uncovered (110) face of molybdenum, Cl atom (bonded to 3 Mo of the surface) of reacted WOCl4 (split into Cl3OW (on Mo) and Cl (on Mo)), 0.89 nm⁻² coverage / r²SCAN+rVV10 (remark: other products may be lower) / min. Cl-Mo bond length (to surface): 2.51 Å / Cl-Mo bond length to surface (max): 2.57 Å / height along the surface normal, measured from the adsorbate-free slab's topmost heavy atom: 1.9 Å